Simulation summary

| compound | symmetry | system | functional | remark | result |
|---|---|---|---|---|---|
| α-cristobalite SiO2(101) with 4.9 single silanols per nm² | - | band of the O-H stretch of weakly hydrogen-bonded OH bonded to Si (the higher in wavenumber of 2 such; 3 modes per cell) at the reacting site before the step O-H* + SiMe3Cl → O-SiMe2Cl* + CH4, 1.6 nm² cell | rev-vdW-DF2 | such values missed their lab check in r2SCAN+rVV10 | intensity-weighted mean harmonic frequency 3622 cm-1 |
| Ru(0001) with hcp-site O at one-quarter-monolayer coverage in a (2×2) arrangement | - | band of the antisymmetric deformation of CH3 bonded to Ru (mixed with the antisymmetric deformation of CH3 bonded to In; 2 modes per cell) at the reacting site after the step InMe3 → InMe2* + Me*, 1.0 nm² cell | rev-vdW-DF2 | not checked against measurements; the product may have lower forms | infrared band strength per cell for out-of-plane polarisation 0.0 km/mol |
| W | Im-3m, cubic | vacancy-mediated migration of beryllium, on W's site, paired with a vacancy of W | r²SCAN | - | beryllium Bader net charge in the minimum-energy state 1.00 e; local magnetic moment on Be in the most stable configuration 0 μB; ground-state relaxation volume -9.2 Å³; shortest Be-W distance in the lowest-energy state 2.72 angstrom |
| ZnTe (F-43m) with Br on 1.56% of the Te sites (2.8×10²⁰ cm⁻³) | - | periodic array of neutral dopants, at the undoped r2SCAN+rVV10 lattice, no spin-orbit coupling | TASK on r2SCAN geometries | the same calculation in HSE06 missed its lab check | calculated change in Eg with doping (host-like valence edge to host-like conduction edge) -0.133 eV |
| Si vacancy with added H near the interface of SiO2 on Si(001) (model 3) | - | 3.4 Å into the Si from interface 1 | r²SCAN | one site in one model; a nearby site is lower; a lower state of another sort isn't counted; includes a wider rearrangement of the stack; its rebonding leaves an atom further out short of a bond; not checked against measurements | passivation energy relative to H2 molecules (negative if exothermic) with the Fermi level at Si midgap -0.67 eV |
| cubic BAs | F-43m, cubic | substitutional antimony impurity at the boron site (Sb_{B}), net spin 1 μB at charge +1 and 0 μB at charge 0 | HISS | such values missed their lab check | vertical optical emission energy, conduction band to defect, charge +1 before capture 0.34 eV; vertical electron photoionization energy of the defect in charge state 0 0.82 eV; vertical PL energy, valence band hole captured by the defect at q = 0 1.33 eV; vertical photoionization energy for hole emission from charge state +1 1.81 eV |
| monoclinic HfO2 | P2_1/c, monoclinic | complex formed by a substitutional tantalum impurity at the hafnium site and a substitutional tin impurity at the hafnium site (Ta_{Hf}–Sn_{Hf}), in its lowest form at each charge | DD-r2SCAN | not checked against measurements | lowest principal elastic dipole moment at charge +1 and EF = Ev (positive sign: defect expands the lattice) -9.2 eV; second-largest principal value of the elastic dipole tensor Pij at q = +1 with the Fermi level at the valence band edge (positive sign for expansion) -6.2 eV; largest elastic dipole eigenvalue at charge +1, Fermi energy at the valence-band maximum (positive if the lattice expands) -0.2 eV |
| aqueous ligand substitution [Zr(OH)4(H2O)2] + C7H6O3 → [Zr(C7H5O3)(OH)3(H2O)2] + H2O | - | ligand, in any protonation state: salicylate | ωB97M-V/SMD//B3LYP-D4 with 12 explicit outer waters | not checked against measurements, and ωB97M-V/SMD's mean absolute error on binding constants is 2.5 log units | log Keq at 25 °C 6.9; ΔrG⦵(25 °C) -39.4 kJ mol⁻¹ |
| gas-phase reaction Hf(MeCp)2(CH3)2 + Si(OH)(NH2)3 → Hf(OSi(NH2)3)(MeCp)2(CH3) + CH4 | - | second reactant: a molecular model of a silanol on nitride; surface modeled: silicon nitride | ωB97X-D3(BJ) | - | ΔS_rxn at 298 K and 1 bar -48.1 J/(mol K); ΔZPE of reaction 0.8 kJ mol⁻¹ |
| interstitial hydrogen near the interface of a HfO2/SiO2 stack on Si0.75Ge0.25(001) strained to the Si lattice | - | 0.3 Å into the amorphous SiO2 from interface 4, the lower (001) face of Si0.75Ge0.25 against SiO2, bonded to 1 O at charge +1, bonded to 1 Si at charge -1, Fermi level at the VBM of Si0.75Ge0.25, against H2 molecules | HISS | one site in one model; not converged with the cell's size; its depth differs with its charge; not checked against measurements | formation energy of the defect with charge q = -1 0.63 eV |
| fluorinated rutile SnO2(110), with 9.3 F per nm² | - | reaction Sn(C2H5)* + 3 F* → Sn vacancy + SnF3(C2H5)(g) at a top Sn atom (originally bonded to 5 O and 1 F), 1.29 nm² cell | r2SCAN+rVV10 | not checked against measurements; a state may be metastable; sensitive to the slab's thickness | desorption energy of the volatile etch product 5.79 eV |
| gaseous MoO2Cl2(thf)⁺ | - | doublet, in loosely held pieces, cation of: dichlorodioxo(tetrahydrofuran)molybdenum | ωB97X-D3(BJ) | - | Hirshfeld charge on Mo 0.90 e; Hirshfeld charge q(Cl) per atom -0.08 e; spin population (Hirshfeld) of the molybdenum atom 0.00; Hirshfeld atomic spin population of each Cl 0.00 |
| PH3 adsorbate on an AlN(10-10) slab whose top Al each carry one F and whose top N each carry one H | - | coverage 1.08 per nm², intact | r2SCAN+rVV10 | - | adsorbate charge state from Bader charge analysis (net charge, electron gain negative) 0.06 e; adsorbate-induced shift of the vacuum level -0.46 eV |
| second intermediate in the aqueous cleavage of the Si-H bond of SiH-H on an edge of a ten-atom cage cut from silicon and capped with H, as on a (100) face (a cluster model of silicon) by OH⁻ with N(CH3)4⁺ | - | 3 further explicit waters, etchant at 1 mol/L, its parts already together, associative path; at this point: with the bond broken and a new group on the center | ωB97M-V/SMD//B3LYP-D4 | - | q_IAO(central Si) 0.73 e; leaving-hydrogen IAO charge -0.49 e; Wiberg bond index of the newly formed Si–O bond 0.78 |
| alpha-GaN | - | complex formed by a substitutional zinc impurity at the gallium site and a substitutional iron impurity at the gallium site (Zn_{Ga}–Fe_{Ga}), charge 0, spin 2, about C1 symmetry, nucleus: Ga with 4 N at 1.94 to 1.96 Å, 3.2 Å from the atom with the most spin | r2SCAN on HSE06 geometries | the isotropic part lacks core polarization; in a test radical the isotropic part was over 25% off the all-electron value | Fermi contact term for ⁶⁹Ga 22.9 MHz; dipolar hyperfine coupling T(⁶⁹Ga) (A∥ = A_iso + 2T) 2.00 MHz |
| C on Si's site near the interface of nitrided SiO2 on the polar faces of 4H-SiC | - | 0.9 Å into the amorphous SiO2 from interface 2, the C face, (000-1), of 4H-SiC against nitrided SiO2, at a site bonded to 1 C + 3 O | TASK | one site in one model; a metastable level in HSE06; includes a wider rearrangement of the stack; its depth differs with its charge; the same calculation in HSE06 missed its lab check | (-1/-2) charge transition level above the VBM of 4H-SiC 1.55 eV |